Simulation summary

Within r2SCAN meta-GGA, Gd on Al's site in zinc-blende AlP (space group F-43m) is found to have an unpaired electron count excluding 4f shells at charge +1 of 1 and an unpaired electron count excluding 4f shells at charge 0 of 0.0.